Computed values

With r2SCAN, we obtain for Ca2MgPuO6 in P21/c a sizes of spin moments (with spin-orbit coupling, Pu) of 0.03 μB and a net spin moment (with spin-orbit coupling) of 0.02 μB per formula unit.
With r2SCAN, we obtain for monoclinic Pd3PtAg in C2/m a sizes of spin moments (with spin-orbit coupling, Pd) of 0.22 μB, a sizes of spin moments (with spin-orbit coupling, Pt) of 0.27 μB and a net spin moment (with spin-orbit coupling) of 0.89 μB per formula unit.
With r2SCAN, we obtain for ThFe2Ge2 in I4/mmm a sizes of spin moments (with spin-orbit coupling, Fe) of 2.60 μB.
Calculations on cubic Ba2BiRuO6 in Fm-3m with r2SCAN yield a sizes of spin moments (with spin-orbit coupling, Ru) of 1.63 μB.
Calculations on tetragonal Zr2NiIr2CuAl2 in P-4m2 with r2SCAN yield a sizes of spin moments (with spin-orbit coupling, Ni) of 0.75 μB.
With r2SCAN+rVV10, we obtain for CsSrPuBr6 in P-31c a sizes of spin moments (with spin-orbit coupling, Pu) of 4.64 μB and a net spin moment (with spin-orbit coupling) of 4.86 μB per formula unit.
With r2SCAN, we obtain for monoclinic Tl2Ca2PuO6 in C2/m a sizes of spin moments (with spin-orbit coupling, Pu) of 1.86 μB and a net spin moment (with spin-orbit coupling) of 1.86 μB per formula unit.
With r2SCAN, we obtain for Rh2Pt9Zn in P4/mmm a sizes of spin moments (with spin-orbit coupling, Rh) of 0.00 μB.
Calculations on monoclinic NaPb2NpBr8 in P2/m with r2SCAN+rVV10 yield a sizes of spin moments (with spin-orbit coupling, Np) of 3.63 μB and a net spin moment (with spin-orbit coupling) of 3.88 μB per formula unit.
Calculations on NiPd4Au3 in I4/mmm with r2SCAN yield a sizes of spin moments (with spin-orbit coupling, Ni) of 1.24 μB, a sizes of spin moments (with spin-orbit coupling, Pd) of 0.15 μB and a net spin moment (with spin-orbit coupling) of 1.82 μB per formula unit.
Calculations on cubic Mn3Cr4CmO12 in Im-3 with r2SCAN+U yield a sizes of spin moments (with spin-orbit coupling, Mn) of 3.44 μB, a sizes of spin moments (with spin-orbit coupling, Cr) of 2.41 μB, a sizes of spin moments (with spin-orbit coupling, Cm) of 6.44 μB and a net spin moment (with spin-orbit coupling) of 17.16 μB per formula unit.
Calculations on triclinic Mn3Sn5Cl16 in P1 with r2SCAN+U+rVV10 yield a sizes of spin moments (with spin-orbit coupling, Mn) of 4.48 μB.